First-principles data

Task: estimate the r²SCAN+rVV10 result for a vacuum-separated ZrO2 (111) slab containing 5 cation planes and constructed from the cubic structure (space group Fm-3m) (at +1.5% biaxial strain, bare, held to its symmetry) (remark: not checked against measurements; keeps its phase only while its symmetry is held).
Answer: mean cation–O bond length for 3-coordinate O at the surface 2.24 angstrom, Bader partial charge averaged over surface oxygen atoms bridging 3 cations -1.35 e, mean cation–O bond length for 4-coordinate O at the surface 2.20 angstrom and Bader partial charge averaged over surface oxygen atoms bridging 4 cations -1.35 e

Task: estimate the r²SCAN+rVV10 result for a polar o-phase (Pca21) HfO2 (001) film with 6 layers of metal ions and vacuum on both sides (polar axis c, with 4 H2O taken up on each face and 1 × (H⁺ taken off on the positive face and H⁺ added on the negative face) per 26 Å² cell) (remark: not checked against measurements).
Answer: average bond length d_avg of O coordinated to 3 metal atoms at the surface with negative polarization charge 2.10 angstrom, mean net atomic charge from Bader analysis for oxygen bonded to 3 cations on the face at the negative end of the polarisation -1.32 e, d_avg(OH–cation) for 1-coordinate OH at the negative polar surface 2.15 angstrom, mean q_Bader of OH bound to 1 cation (P− surface) -0.68 e, average bond length of OH coordinated to 2 cations on the negatively polarized surface 2.15 angstrom and average Bader charge qB of OH bridging 2 cations on the negatively polarised face -0.68 e